[MACE-MPA-0 (machine-learned potential)] CaH2O2, atomically thin sheet, +1.5% biaxial strain in its plane (remark: without LO-TO splitting): maximum zone-center phonon frequency (no LO-TO splitting) = 3814 1/cm
[r²SCAN+rVV10] half-Heusler YNiBi in F-43m, +1.5% biaxial strain in the (001) plane: volume = 22.6 A^3/atom
[PBEsol] rhombohedral As2Sn2Sr in R-3m, +0.8% biaxial strain in the (0001) plane: lowest optical phonon frequency at Γ (imaginary shown as negative) = 64.11 1/cm
[r²SCAN] monoclinic CSi4 in Cm, +1% biaxial strain in the (0001) plane: maximum first-shell bond length around carbon = 2.135 Å
[PBE] In5AlSb6 in Cm, +1.5% uniaxial strain along [010]: volume = 35.6 A^3/atom
[PET-MAD-S 1.6 (machine-learned potential)] monoclinic Ga8MgNa in C2/m: heat of formation = -0.11 eV atom⁻¹
[PET-OMAD-S+D3(BJ) (machine-learned potential)] Sc3InS3Se3 in R3m: bulk modulus K = 48 GPa
[SCAN] tetragonal O6PbRuSr2 in I4/m (remark: doubtful: it includes the strain energy of another functional's geometry): heat of formation = -1.92 eV atom⁻¹
[optB88-vdW] GeSi2C2 in R3m: density of states within about 0.2 eV of the Fermi energy = 0.226 states/eV per atom
[rev-vdW-DF2] WHfSe2Te2 in P-6m2: volume = 25.0 A^3/atom
[r²SCAN] CaZnPF in P-6m2, at 6 GPa: calculated smallest direct gap = 2.527 eV
[PBE+U] orthorhombic CoLuO7Si2 in Cmme: volume = 10.4 A^3/atom
[PBEsol] CoB in Pnma: maximum first-shell bond length around cobalt = 2.123 Å
[PBE] orthorhombic GePd2Si in Pmn2_1, -1% biaxial strain in the (010) plane: density of states within about 0.2 eV of the Fermi energy = 0.236 states/eV per atom
[PW91] Al2PAs in R3m: direction-averaged hole mass m_h (harmonic mean) = 0.279 m_0
[PBE] orthorhombic CoPbTb in Pmc2_1: heat of formation = -0.21 eV atom⁻¹
[RPBE] tetragonal Al2CuNi in P4/mmm (remark: doubtful: it includes the strain energy of another functional's geometry): heat of formation = -0.41 eV atom⁻¹
[PBE0@PBE] monoclinic Mg2O3Zn in C2/m, -1% biaxial strain in the (001) plane: calculated energy gap = 5.40 eV
[PET-MAD-S 1.6 (machine-learned potential)] trigonal Al2N4TaW in P3m1: single-crystal elastic constant C44 = 93.69 GPa
[PET-OMat-S (machine-learned potential)] monoclinic AlBiPd2V4 in Cm (remark: without LO-TO splitting): maximum zone-center phonon frequency (no LO-TO splitting) = 302 1/cm
[HSE03] normal spinel Mg2SnO4 in Fd-3m: calculated smallest direct gap = 3.437 eV
[PBEsol] SnHg2Zn2S5 in Imm2: heat of formation = -0.48 eV atom⁻¹
[PBEsol] cubic CaCdPt2 in Fm-3m: lowest optical phonon frequency at Γ (imaginary shown as negative) = 71.22 1/cm
[PET-MAD-S 1.6 (machine-learned potential)] monoclinic AsNb4P3 in Cc, Cc order with 50% unlike pairs: bulk modulus K = 166 GPa